Simulation summary

| Compound | Symmetry | Case | Method | Remark | Result |
|---|---|---|---|---|---|
| reaction of surface-bound MoBr2 with one hydrogen adatom that leaves MoBr and HBr adsorbed on the Mo/N-terminated (001) face of beta-phase Mo2N | - | - | harmonic transition-state theory on RPBE//rev-vdW-DF2 | the program warned about an electronic state; only an estimate, as no saddle converged | log10(k_f/s⁻¹) at 200 °C, per site at unit coverages -14.5; log10(k_f/s⁻¹) at 300 °C, per site at unit coverages -9.7; log10(k_f/s⁻¹) at 400 °C, per site at unit coverages -6.4; log10(k_rev/s⁻¹) at 300 °C, per site at unit coverages 6.9 |
| HfO2:Al,Nb (6.25 and 6.25 cat%, respectively) in the monoclinic P21/c phase | - | cell and ions relaxed to zero stress, single Hf28Al2Nb2O64 SQS cell | r²SCAN | - | average low-frequency dielectric constant at constant strain 18.7; smallest eigenvalue of the static ε_r tensor at zero strain change 15.5; intermediate principal static dielectric constant at constant strain 19.5; largest eigenvalue of the static dielectric tensor at fixed strain 21.2 |
| 4H-SiC | P6_3mc, hexagonal | vacancy–P defect pair (V_C–P_Si), 4H polytype, charge +2, spin 1/2, on the quasi-cubic site of C and the quasi-cubic site of Si, about C3v symmetry, nucleus: Si with 4 C at 1.88 to 1.89 Å, 4.43 Å from the atom with the most spin, mean of 3 alike | HSE06 | the isotropic part lacks core polarization | ²⁹Si HFC A_xx (principal value of smallest magnitude) -5.84 MHz; ²⁹Si principal hyperfine coupling constant (intermediate in magnitude) -6.01 MHz; largest-magnitude principal value of the ²⁹Si hyperfine tensor -6.86 MHz |
| wurtzite Al0.75Sc0.25N with Mg on 2.08% of the cation sites and O on 2.08% of the anion sites | - | stress-free, one quasi-random Al35Sc12MgN47O cell, single domain | r²SCAN+rVV10 | not checked against measurements | C11 326 GPa; C12 147 GPa; C13 130 GPa; C33 242 GPa; C44 104 GPa |
| alpha-Al2O3 | - | P on the O site, defect charge -1, C2 point symmetry | r²SCAN | - | mean separation of the defect's phosphorus atom from 4 neighbouring aluminum atoms 2.120 Å; total spin moment m_spin 0 μ_B |
| fluorine-passivated β-Ga2O3(010) with 11.6 fluorine atoms per nm² | - | ligand transfer F* + TiCl4 → Cl* + TiFCl3, which hands Cl to a top Ga atom (originally bonded to 3 F and 2 O), surface unit cell of 1.37 nm² | r²SCAN+rVV10 | not checked against measurements; the surface is metastable, as it has a lower form | pre-reaction adsorption energy, negative for a bound state -1.50 eV; ΔE_r from isolated reactants to desorbed products -0.60 eV; reaction energy from the separated reactants to the adsorbed products, before desorption -1.92 eV; desorption energy of the product molecule 1.33 eV |
| zinc blende InAs | - | Rh on the In site | HSE06 | a lower state may be missing; this method missed its lab check | maximum stable charge state, q_max 1 e; lowest stable charge state 0.00 e |
| orthorhombic antipolar HfO2 (space group No. 61, Pbca) containing lutetium on 12.5% and niobium on 12.5% of its cation sites | - | cell and ions relaxed to zero stress, single Hf24Lu4Nb4O64 SQS cell | r²SCAN+rVV10 | - | mean Bader charge on Lu atoms 2.22 e; mean Bader charge on Hf atoms 2.73 e; mean Bader charge on Nb atoms 2.88 e; mean Bader charge on O atoms -1.34 e |